Simulation summary

| compound | space group | case | functional | magnetic moment on the Co atom [μB] |
|---|---|---|---|---|
| Ni3Si | Pm-3m | Co on Ni's site | PBEsol on r2SCAN geometries | 0 |